| Crystal | Symmetry | System | Method | Heat of formation [eV/atom] |
|---|---|---|---|---|
| monoclinic silver molybdenum oxide (Ag4MoO4) | No. 13 | ISPIN = 1 | r²SCAN | -1.0 |
| monoclinic actinium thorium iron germanide (AcThFe4Ge4) | No. 12 | - | r²SCAN | -0.4 |